HSE predicts that BaLuTe2F in P4/mmm, tetragonal has a computed Eg^dir of 1.566 eV, a Hill shear modulus of 29.43 GPa, a modulus of elasticity (Hill average) of 73.67 GPa, a second-order elastic constant C11 of 103.7 GPa, a second-order elastic constant C12 of 25.23 GPa and a second-order elastic constant C13 of 12.84 GPa.

DFT-LDA gives N2O in Pnma (+1.12% shear strain between [001] and [100]) (remark: doubtful) a hole effective mass mh* harmonically averaged over directions of 3.458 m₀.